Relaxed structures from a DFT study of the ligand transfer F* + Al(CH3)3 → CH3* + AlF(CH3)2, which hands CH3 to a top In atom (originally bonded to 3 O and 3 F; already with 2 CH3 in place of as many F; already 2.7 Å from its original site) on fluorinated bixbyite In2O3(111), with 3.4 F per nm²

They can include metastable forms and reference structures, such as a clean host or a free molecule. Learned potentials proposed many of the starting structures, and made any amorphous part.

A slab (AlC5F10H15In48O66), relaxed in r2SCAN+rVV10 with the first 43 atoms held:
145
Lattice="14.3236 0 0 -7.1618 12.4046 0 0 0 25" pbc="T T F"
F 4.151 0.143 6.001
F 12.12 3.526 6
F 5.206 8.733 6
F -0.077 6.39 6.285
F 1.662 9.144 6.285
F -1.592 9.274 6.285
O 3.451 6.006 6.653
O -3.689 6.41 6.653
O 0.23 12.391 6.653
O 8.844 3.03 6.839
O 5.36 3.228 6.839
O 7.274 6.145 6.839
O 10.521 0.148 6.889
O 2.026 3.216 6.889
O 8.93 9.039 6.889
In -1.907 5.341 7.19
In 3.485 8.084 7.189
In -1.586 11.382 7.19
In 3.672 1.929 7.34
In 7.034 1.99 7.258
In 10.812 2.217 7.339
In 9.079 5.097 7.258
In 5.366 5.315 7.258
In 6.993 8.256 7.339
In -0.003 8.269 7.433
In 1.715 5.209 7.535
In -3.512 8.311 7.536
In 1.789 11.287 7.535
In 0.351 2.24 7.654
In -5.401 10.977 7.654
In 5.042 11.591 7.654
O 1.878 0.639 7.798
O 12.827 1.309 7.797
O 6.772 10.455 7.797
O -0.246 4.362 8.107
O 3.502 10.012 8.106
O -3.265 10.432 8.107
O 5.278 0.785 8.201
O 11.001 4.179 8.202
O 5.2 7.438 8.201
O -1.668 7.31 8.318
O 1.661 7.307 8.317
O -0.001 10.191 8.318
O 7.293 2.268 9.347
O 8.711 5.231 9.336
O 5.457 4.958 9.353
O 10.526 1.843 9.529
O 3.484 2.356 9.575
O 7.469 8.224 9.555
O 1.938 4.876 9.74
O -3.896 8.277 9.734
O 1.939 11.65 9.695
O 0.29 2.024 9.831
O -5.541 11.119 9.82
O 5.23 11.65 9.802
In 6.858 10.222 10.142
In 2.042 0.847 10.182
In 5.419 1.318 10.203
In 12.535 1.327 10.192
In 10.455 4.013 10.173
In 5.613 7.084 10.193
In -0.009 4.134 10.321
In -3.569 10.324 10.295
In 3.547 10.339 10.279
In 7.159 4.16 10.388
In 8.744 1.202 10.47
In 3.821 4.229 10.533
In 1.779 6.913 10.489
In 8.915 7.004 10.522
In -2.033 7.373 10.478
In 0.256 10.494 10.465
O 1.857 9.013 10.771
O -1.602 9.496 10.804
O -1.948 3.436 10.861
O -0.294 6.235 10.881
O 5.128 9.032 10.864
O -3.203 12.334 10.869
O 6.864 0.053 11.136
O 10.819 5.914 11.072
O 3.812 6.423 11.098
O 5.559 3.087 11.419
O 8.869 3.352 11.413
O 7.076 6.093 11.416
O 7.083 10.468 12.213
O 1.806 0.948 12.285
O 12.477 1.008 12.281
O 3.556 10.694 12.431
O 9.088 0.869 12.476
O 0.23 3.825 12.526
O -3.894 10.235 12.544
O 3.297 4.216 12.637
O 9.192 7.515 12.657
O 1.588 6.927 12.809
O 0.356 10.186 12.824
O -1.918 7.58 12.907
In 2.11 9.11 12.944
In 12.519 2.987 12.988
In 5.359 9.506 13.01
In -1.761 9.661 12.967
In -3.587 12.389 13.014
In -0.275 5.986 13.119
In 10.7 6.119 13.187
In 3.685 6.212 13.248
In 8.567 9.445 13.196
In 1.931 2.778 13.26
In 0.168 12.399 13.331
In 10.845 0.193 13.393
In 8.944 2.916 13.495
In 5.27 3.193 13.515
In 7.342 6.322 13.506
O -2.009 4.942 13.713
O 3.832 8.24 13.724
O -1.77 11.6 13.755
O 7.043 2.107 13.924
O 8.981 5.032 13.907
O 5.539 5.269 13.883
H 0.063 1.022 14.006
O 3.739 1.855 14.022
O 6.895 8.315 13.973
O 10.84 2.254 14.11
F 5.181 11.246 14.514
F 1.922 11.877 14.613
F -5.617 10.824 14.806
H 0.004 7.657 14.935
F 1.401 4.001 14.974
C 0.077 1.199 15.089
H -0.709 1.882 15.418
H 1.043 1.555 15.453
C -0.123 6.774 15.574
H -1.188 6.545 15.651
H 3.219 7.112 15.7
In 6.932 11.622 15.815
H 3.878 5.474 15.888
Al 1.25 5.343 16.127
C 3.059 6.143 16.187
H 6.498 9.132 16.533
H 0.133 7.2 16.562
H 3.271 6.345 17.246
C 6.578 10.023 17.158
H -0.46 4.067 17.575
C 0.535 4.495 17.743
H 5.648 10.179 17.7
H 7.404 9.914 17.858
H 1.179 3.676 18.082
H 0.44 5.184 18.588

A slab (AlC5F10H15In48O66), relaxed in r2SCAN+rVV10 with the first 43 atoms held:
145
Lattice="14.3236 0 0 -7.1618 12.4046 0 0 0 25" pbc="T T F"
F 4.151 0.143 6.001
F 12.12 3.526 6
F 5.206 8.733 6
F -0.077 6.39 6.285
F 1.662 9.144 6.285
F -1.592 9.274 6.285
O 3.451 6.006 6.653
O -3.689 6.41 6.653
O 0.23 12.391 6.653
O 8.844 3.03 6.839
O 5.36 3.228 6.839
O 7.274 6.145 6.839
O 10.521 0.148 6.889
O 2.026 3.216 6.889
O 8.93 9.039 6.889
In -1.907 5.341 7.19
In 3.485 8.084 7.189
In -1.586 11.382 7.19
In 3.672 1.929 7.34
In 7.034 1.99 7.258
In 10.812 2.217 7.339
In 9.079 5.097 7.258
In 5.366 5.315 7.258
In 6.993 8.256 7.339
In -0.003 8.269 7.433
In 1.715 5.209 7.535
In -3.512 8.311 7.536
In 1.789 11.287 7.535
In 0.351 2.24 7.654
In -5.401 10.977 7.654
In 5.042 11.591 7.654
O 1.878 0.639 7.798
O 12.827 1.309 7.797
O 6.772 10.455 7.797
O -0.246 4.362 8.107
O 3.502 10.012 8.106
O -3.265 10.432 8.107
O 5.278 0.785 8.201
O 11.001 4.179 8.202
O 5.2 7.438 8.201
O -1.668 7.31 8.318
O 1.661 7.307 8.317
O -0.001 10.191 8.318
O 7.336 2.252 9.336
O 5.5 4.958 9.342
O 8.734 5.218 9.354
O 3.486 2.356 9.539
O 10.542 1.84 9.552
O 7.467 8.211 9.559
O 1.932 4.891 9.722
O -3.907 8.277 9.732
O 1.952 11.647 9.712
O 0.292 2.037 9.823
O -5.554 11.136 9.826
O 5.219 11.645 9.809
In 6.85 10.214 10.142
In 2.038 0.872 10.21
In 5.402 1.322 10.189
In 12.555 1.329 10.17
In 10.472 4.01 10.179
In 5.601 7.068 10.205
In 0.011 4.139 10.305
In -3.58 10.342 10.292
In 3.54 10.309 10.305
In 7.19 4.133 10.391
In 3.843 4.237 10.44
In 8.762 1.186 10.513
In 1.795 6.943 10.491
In 8.91 7 10.536
In -2.05 7.386 10.457
In 0.272 10.483 10.475
O -0.308 6.242 10.83
O 1.85 9.025 10.841
O -1.605 9.499 10.793
O -1.924 3.455 10.872
O 5.132 9.017 10.856
O -3.233 12.356 10.901
O 6.855 0.071 11.086
O 10.833 5.912 11.096
O 3.789 6.417 11.097
O 5.637 3.049 11.402
O 8.906 3.286 11.428
O 7.08 6.072 11.426
O 7.063 10.421 12.217
O 12.564 1.033 12.258
O 1.782 1.083 12.305
O 3.404 4.122 12.451
O -3.91 10.211 12.501
O 3.587 10.648 12.47
O 9.065 0.761 12.585
O 0.247 3.868 12.565
O 9.19 7.494 12.67
O 1.509 6.966 12.804
O 0.333 10.301 12.796
O -1.906 7.603 12.945
In -1.78 9.691 12.946
In 12.557 3.018 12.986
In -0.305 6.005 13.007
In 5.351 9.413 13.022
In 3.436 0.001 13.061
In 2.067 9.122 13.107
In 7.151 0.061 13.227
In 10.698 6.12 13.209
In 8.571 9.434 13.185
In 10.968 0.179 13.315
In 1.989 2.93 13.348
In 3.542 6.081 13.295
In 8.956 2.886 13.512
In 5.253 3.198 13.483
In 7.306 6.293 13.522
O 3.835 8.125 13.701
O -1.881 11.629 13.728
O -1.973 4.982 13.764
O 7.033 2.105 13.924
O 8.976 5.005 13.901
O 5.5 5.254 13.908
H 0.115 1.252 13.987
O 6.934 8.306 14.017
O 3.723 1.883 14.084
O 10.879 2.24 14.064
F 5.317 11.284 14.48
F 2.183 4.768 14.599
F -5.481 11.093 14.579
F 2.403 11.64 14.786
H 0.257 8.516 14.947
C 0.069 1.406 15.072
H -0.792 1.999 15.389
H 1.857 7.88 15.415
H 0.987 1.827 15.494
C 1.184 8.738 15.492
In 7.065 11.768 15.707
H -0.75 11.453 15.911
Al 1.753 10.632 16.101
H 0.85 8.685 16.545
H 6.817 9.256 16.471
C 0.098 11.58 16.595
H 7.409 0.255 16.711
H 4.046 9.82 16.867
C 7.037 10.143 17.068
C 3.258 10.417 17.339
H 8.016 10.046 17.535
H -0.256 11.218 17.568
H 3.699 11.385 17.604
H 6.268 10.282 17.823
H 3.001 9.917 18.278

A slab (AlC5F10H15In48O66), relaxed in r2SCAN+rVV10 with the first 43 atoms held:
145
Lattice="14.3236 0 0 -7.1618 12.4046 0 0 0 25" pbc="T T F"
F 4.151 0.143 6.001
F 12.12 3.526 6
F 5.206 8.733 6
F -0.077 6.39 6.285
F 1.662 9.144 6.285
F -1.592 9.274 6.285
O 3.451 6.006 6.653
O -3.689 6.41 6.653
O 0.23 12.391 6.653
O 8.844 3.03 6.839
O 5.36 3.228 6.839
O 7.274 6.145 6.839
O 10.521 0.148 6.889
O 2.026 3.216 6.889
O 8.93 9.039 6.889
In -1.907 5.341 7.19
In 3.485 8.084 7.189
In -1.586 11.382 7.19
In 3.672 1.929 7.34
In 7.034 1.99 7.258
In 10.812 2.217 7.339
In 9.079 5.097 7.258
In 5.366 5.315 7.258
In 6.993 8.256 7.339
In -0.003 8.269 7.433
In 1.715 5.209 7.535
In -3.512 8.311 7.536
In 1.789 11.287 7.535
In 0.351 2.24 7.654
In -5.401 10.977 7.654
In 5.042 11.591 7.654
O 1.878 0.639 7.798
O 12.827 1.309 7.797
O 6.772 10.455 7.797
O -0.246 4.362 8.107
O 3.502 10.012 8.106
O -3.265 10.432 8.107
O 5.278 0.785 8.201
O 11.001 4.179 8.202
O 5.2 7.438 8.201
O -1.668 7.31 8.318
O 1.661 7.307 8.317
O -0.001 10.191 8.318
O 7.336 2.251 9.337
O 5.5 4.958 9.342
O 8.734 5.217 9.354
O 3.486 2.356 9.539
O 10.542 1.839 9.552
O 7.467 8.211 9.559
O 1.932 4.891 9.722
O -3.907 8.277 9.733
O 1.952 11.647 9.712
O 0.293 2.038 9.823
O -5.554 11.136 9.825
O 5.22 11.645 9.809
In 6.85 10.214 10.142
In 2.038 0.872 10.209
In 5.403 1.323 10.189
In 12.555 1.33 10.168
In 10.471 4.01 10.179
In 5.6 7.067 10.205
In 0.011 4.139 10.305
In -3.58 10.342 10.293
In 3.54 10.309 10.305
In 7.19 4.133 10.391
In 3.843 4.237 10.441
In 8.762 1.186 10.515
In 1.795 6.944 10.492
In 8.91 7 10.535
In -2.05 7.386 10.457
In 0.273 10.483 10.476
O -0.308 6.243 10.83
O 1.85 9.025 10.84
O -1.606 9.499 10.793
O -1.923 3.456 10.871
O 5.132 9.016 10.856
O -3.232 12.355 10.899
O 6.856 0.071 11.089
O 10.833 5.911 11.096
O 3.788 6.417 11.098
O 5.636 3.049 11.401
O 8.906 3.284 11.428
O 7.08 6.072 11.426
O 7.063 10.418 12.216
O 12.568 1.035 12.256
O 1.784 1.083 12.304
O 3.403 4.123 12.452
O -3.911 10.213 12.503
O 3.589 10.648 12.468
O 9.067 0.759 12.587
O 0.247 3.868 12.566
O 9.19 7.494 12.671
O 1.508 6.968 12.807
O 0.333 10.299 12.797
O -1.908 7.603 12.944
In -1.78 9.69 12.946
In 12.557 3.019 12.985
In -0.305 6.007 13.008
In 5.35 9.412 13.022
In 3.439 0.003 13.057
In 2.068 9.124 13.108
In 7.153 0.06 13.229
In 10.698 6.119 13.209
In 8.57 9.433 13.187
In 10.973 0.179 13.313
In 1.989 2.93 13.349
In 3.541 6.082 13.296
In 8.957 2.886 13.512
In 5.253 3.198 13.484
In 7.305 6.291 13.523
O 3.833 8.127 13.705
O -1.88 11.629 13.726
O -1.973 4.983 13.764
O 7.034 2.105 13.922
O 8.977 5.004 13.903
O 5.5 5.254 13.908
H 0.117 1.245 13.99
O 6.932 8.303 14.015
O 3.723 1.882 14.082
O 10.881 2.241 14.062
F 5.32 11.283 14.478
F 2.183 4.77 14.6
F -5.49 11.078 14.591
F 2.417 11.63 14.78
H 0.225 8.563 14.974
C 0.081 1.401 15.075
H -0.769 2.006 15.399
H 1.821 7.889 15.393
H 1.009 1.809 15.49
C 1.168 8.759 15.501
In 7.061 11.764 15.713
H -0.753 11.491 15.899
Al 1.747 10.647 16.104
H 6.746 9.264 16.493
H 7.436 0.309 16.636
H 0.864 8.69 16.562
C 0.105 11.633 16.568
H 4.017 9.809 16.934
C 7.013 10.144 17.08
C 3.234 10.441 17.367
H 8.001 10.015 17.519
H -0.248 11.323 17.56
H 3.693 11.409 17.602
H 6.271 10.31 17.857
H 2.951 9.987 18.321

A slab (C3F9H9In48O66), relaxed in r2SCAN+rVV10 with the first 43 atoms held:
135
Lattice="14.3236 0 0 -7.1618 12.4046 0 0 0 25" pbc="T T F"
F 4.151 0.143 6.001
F 12.12 3.526 6
F 5.206 8.733 6
F -0.077 6.39 6.285
F 1.662 9.144 6.285
F -1.592 9.274 6.285
O 3.451 6.006 6.653
O -3.689 6.41 6.653
O 0.23 12.391 6.653
O 8.844 3.03 6.839
O 5.36 3.228 6.839
O 7.274 6.145 6.839
O 10.521 0.148 6.889
O 2.026 3.216 6.889
O 8.93 9.039 6.889
In -1.907 5.341 7.19
In 3.485 8.084 7.189
In -1.586 11.382 7.19
In 3.672 1.929 7.34
In 7.034 1.99 7.258
In 10.812 2.217 7.339
In 9.079 5.097 7.258
In 5.366 5.315 7.258
In 6.993 8.256 7.339
In -0.003 8.269 7.433
In 1.715 5.209 7.535
In -3.512 8.311 7.536
In 1.789 11.287 7.535
In 0.351 2.24 7.654
In -5.401 10.977 7.654
In 5.042 11.591 7.654
O 1.878 0.639 7.798
O 12.827 1.309 7.797
O 6.772 10.455 7.797
O -0.246 4.362 8.107
O 3.502 10.012 8.106
O -3.265 10.432 8.107
O 5.278 0.785 8.201
O 11.001 4.179 8.202
O 5.2 7.438 8.201
O -1.668 7.31 8.318
O 1.661 7.307 8.317
O -0.001 10.191 8.318
O 5.484 4.958 9.341
O 7.34 2.228 9.352
O 8.726 5.24 9.351
O 10.527 1.857 9.54
O 3.486 2.341 9.543
O 7.456 8.219 9.558
O 1.94 4.881 9.718
O -3.911 8.263 9.716
O 1.954 11.651 9.721
O 0.279 2.026 9.838
O -5.557 11.141 9.83
O 5.227 11.639 9.807
In 2.046 0.872 10.245
In 5.426 1.277 10.223
In 12.52 1.319 10.171
In 10.449 4.029 10.168
In 5.59 7.053 10.198
In 6.858 10.216 10.151
In 0.022 4.132 10.286
In -3.578 10.341 10.291
In 3.55 10.334 10.299
In 7.176 4.131 10.375
In -2.056 7.384 10.442
In 3.846 4.209 10.454
In 1.799 6.924 10.471
In 8.893 7.025 10.547
In 0.267 10.487 10.481
In 8.784 1.188 10.557
O -1.926 3.493 10.822
O -0.309 6.235 10.833
O 1.868 9.009 10.777
O 5.119 9.001 10.84
O -1.595 9.479 10.771
O -3.231 12.352 10.94
O 10.829 5.917 11.122
O 3.779 6.414 11.12
O 6.917 0.065 11.18
O 5.619 3.052 11.393
O 8.889 3.337 11.422
O 7.067 6.074 11.423
O 7.014 10.434 12.236
O 1.767 1.074 12.335
O 12.32 1.065 12.252
O -3.882 10.134 12.428
O 3.365 4.114 12.459
O 3.592 10.611 12.49
O 9.179 0.891 12.62
O 0.209 3.874 12.577
O 9.141 7.556 12.675
O 1.489 6.958 12.832
O 0.327 10.164 12.784
In 12.552 3 12.874
In -1.791 9.683 12.931
In -0.327 6.005 12.998
O -1.914 7.569 12.96
In 2.089 9.092 12.969
In 5.33 9.34 12.973
In 10.655 6.193 13.208
In -3.753 12.347 13.164
In 3.513 6.059 13.317
In 8.56 9.533 13.252
In 7.272 0 13.378
In 1.978 2.896 13.362
In 8.893 2.952 13.493
In 5.242 3.178 13.481
In 7.273 6.33 13.519
In 10.866 0.115 13.575
O -1.84 11.603 13.741
O 3.776 8.117 13.751
O 7.023 2.125 13.925
O -2.015 4.989 13.872
O 8.954 5.073 13.929
O 5.476 5.255 13.896
O 6.898 8.331 14.016
O 3.717 1.878 14.099
O 10.859 2.621 14.207
F -5.138 11.164 14.464
F 2.114 4.744 14.605
F 1.59 11.797 14.728
H -0.479 1.961 14.92
H 5.935 11.829 14.978
C 4.875 11.815 15.243
H 4.566 10.801 15.513
H 0.251 3.472 15.584
C -0.542 2.728 15.704
In 11.854 3.759 15.736
H 11.882 0.041 16.12
H 9.61 5.012 16.477
H -0.38 2.199 16.644
C 10.566 4.913 16.988
H -3.326 5.9 17.153
H 10.423 4.431 17.953
